Calculated properties

crystal	symmetry	system	method	donor level below the CBM [eV]	acceptor ionization energy [eV]	deepest defect transition level, from the nearer of the VBM and CBM [eV]
ordered Mg0.5Zn0.5Se	Pmn21	bismuth atom occupying a selenium lattice site (Bi_Se)	r2SCAN+rVV10, against HSE06's band edges	2.14	1.56	1.42